Al diffusion along the symmetrical [1-10] tilt boundary (Σ = 3, (112) boundary plane) in face-centred cubic Cu
functional: RPBE
remark: the same calculation in r2SCAN missed its lab check
segregation energy from its most stable site in bulk Cu (negative if bound): -0.05 eV

distorted, bare (100) slab of cubic TaN, F atom (bonded to Si, and to Ta of the surface; one of 3 alike) of intact adsorbed SiF4, adsorbate coverage of 0.65 per nm²
functional: r²SCAN on r²SCAN+rVV10 geometries
remark: the thin slab distorts; the surface is metastable, as it has a lower form; partly dissociated, with a bond stretched by over 18%
Bader charge of F (ground state): -0.82 e
Bader charge of F (with the core hole, counting its charge): -0.07 e
adsorbate's gain of Bader electrons with the core hole (which overstates the charge transfer): 0.47
range of the initial-state F 1s shifts over the like atoms (highest less lowest): 0.09 eV